{"formula": "nickel disilicide", "sg": "Fm3̄m, cubic", "case": "Cl randomly substituted for Si, c = 2.9/100 per lattice site, or 4% relative to Si sites only", "xc": "r2SCAN on PBEsol geometries", "remark": "many defects may have changed form on relaxing", "approximate Ni share of the projected DOS at the Fermi level [%]": 66, "approximate Si share of the projected DOS at the Fermi level [%]": 32, "approximate Cl share of the projected DOS at the Fermi level [%]": 2}
{"formula": "scandium trialuminide", "sg": "Pm3̄m, cubic", "case": "Mg randomly substituted for Al, c = 12.0/100 per lattice site, or 16% relative to Al sites only", "xc": "r2SCAN on PBEsol geometries", "approximate Sc share of the projected DOS at the Fermi level [%]": 73, "approximate Al share of the projected DOS at the Fermi level [%]": 23, "approximate Mg share of the projected DOS at the Fermi level [%]": 4}
{"formula": "amorphous Ir35Ti65", "case": "melt-quenched", "xc": "r2SCAN on PBEsol geometries", "remark": "a learned potential made the glass", "approximate Ir share of the PDOS at EF [%]": 22, "approximate Ti share of the PDOS at EF [%]": 78}
{"formula": "titanium disilicide", "sg": "Fddd, orthorhombic", "case": "Ga randomly substituted for Si, c = 2.9/100 per lattice site, or 4% relative to Si sites only", "xc": "r2SCAN on PBEsol geometries", "approximate Ti share of the projected DOS at the Fermi level [%]": 82, "approximate Si share of the projected DOS at the Fermi level [%]": 16, "approximate Ga share of the projected DOS at the Fermi level [%]": 2}
{"formula": "amorphous Ta₄₈Ti₁₂N₄₀ (a-Ta₄₈Ti₁₂N₄₀)", "case": "structure obtained by quenching the liquid", "xc": "r2SCAN on PBEsol geometries", "remark": "one sample is partly crystalline; a learned potential made the glass", "approximate Ta share of the PDOS at EF [%]": 72, "approximate Ti share of the PDOS at EF [%]": 20, "approximate N share of the PDOS at EF [%]": 8}